Calculated properties

compound, system, method, remark, TS distance between the two Si atoms that become bonded [Å], TS distance between the Cl and Si atoms that become bonded [Å], d(Si–Cl) at the TS (bond cleaved) [Å], lower bound on the imaginary vibrational wavenumber of the transition state [cm-1]
otherwise hydrogen-covered silicon (001)-(2×1) surface with SB steps in the rebonded configuration, "reaction Si2Cl6(g) → Si2Cl5* + Cl* (dissociative adsorption) at two neighbouring rebonded atoms at a step's foot (bare Si and bare Si), slab model with a 4.73 nm² lateral cell", r2SCAN+rVV10, the saddle covers only part of the step, 2.95, 3.87, 2.08, 36